Rb₂ZnSnTe₄ (space group I4̄2m, No. 121); r²SCAN+rVV10; nearest neighbours (Zn–Te): 2.71 Å; nearest neighbours (Sn–Te): 2.77 Å; nearest neighbours (Rb–Rb): 3.58 Å